Simulation summary

a 6-layer stack of BN in Ab Bc Ab Ca Ab Bc stacking (stacking written from the bottom layer up, anion sites capitalized) was studied in optB86b-vdW (remark: not checked against measurements), where its interlayer distance between the facing atomic planes of layers 1 and 2 from the bottom equals 3.258 Å, its interlayer distance between the facing atomic planes of layers 2 and 3 from the bottom equals 3.249 Å, its interlayer distance between the facing atomic planes of layers 3 and 4 from the bottom equals 3.246 Å, its interlayer distance between the facing atomic planes of layers 4 and 5 from the bottom equals 3.247 Å and its interlayer distance between the facing atomic planes of layers 5 and 6 from the bottom equals 3.258 Å.